{"formula": "intermetallic IrRh2Pt", "sg": "R-3m", "xc": "GGA-PBEsol", "lowest Γ-point phonon frequency excluding acoustic modes (imaginary reported as negative) [cm^-1]": 67.40}
{"formula": "ordered Zr0.5Ti0.5Sb", "sg": "P21", "xc": "PET-OMat-S (machine-learned potential)", "lowest Γ-point phonon frequency excluding acoustic modes (imaginary reported as negative) [cm^-1]": 94.64}
{"formula": "Cs2ThI6 (cesium thorium iodide)", "sg": "Fm-3m", "xc": "PET-MAD-S 1.6 (machine-learned potential)", "lowest Γ-point phonon frequency excluding acoustic modes (imaginary reported as negative) [cm^-1]": 29.09}
{"formula": "MgGa12", "sg": "Im-3", "xc": "PET-OMat-S (machine-learned potential)", "lowest Γ-point phonon frequency excluding acoustic modes (imaginary reported as negative) [cm^-1]": -37.75}
{"formula": "HfMo2N3 (hafnium molybdenum nitride)", "sg": "P6322", "xc": "GGA-PBEsol", "lowest Γ-point phonon frequency excluding acoustic modes (imaginary reported as negative) [cm^-1]": 121.1}
{"formula": "Sc6Se2S3", "sg": "C2/m", "xc": "GGA-PBEsol", "lowest Γ-point phonon frequency excluding acoustic modes (imaginary reported as negative) [cm^-1]": 111.3}
{"formula": "SrAu3Si2 (strontium gold silicide)", "sg": "C2/m", "xc": "GGA-PBEsol", "lowest Γ-point phonon frequency excluding acoustic modes (imaginary reported as negative) [cm^-1]": 40.80}
{"formula": "Ru2AlSi (ruthenium aluminum silicide)", "sg": "P4/mmm", "xc": "GGA-PBEsol", "lowest Γ-point phonon frequency excluding acoustic modes (imaginary reported as negative) [cm^-1]": 122.0}
{"formula": "intermetallic Fe2Pd3Ni", "sg": "C2/m", "xc": "EAM (force field)", "lowest Γ-point phonon frequency excluding acoustic modes (imaginary reported as negative) [cm^-1]": 95.30}
{"formula": "intermetallic HfRhAl", "sg": "Pnma", "xc": "PET-OMAD-S (machine-learned potential)", "lowest Γ-point phonon frequency excluding acoustic modes (imaginary reported as negative) [cm^-1]": 60.66}
{"formula": "intermetallic Zr2MnRh", "sg": "P4/mmm", "xc": "MACE-MPA-0 (machine-learned potential)", "lowest Γ-point phonon frequency excluding acoustic modes (imaginary reported as negative) [cm^-1]": 92.10}
{"formula": "Cu2TeBr6", "sg": "R-3", "xc": "PET-MAD-S 1.6+D3(BJ) (machine-learned potential)", "lowest Γ-point phonon frequency excluding acoustic modes (imaginary reported as negative) [cm^-1]": 43.05}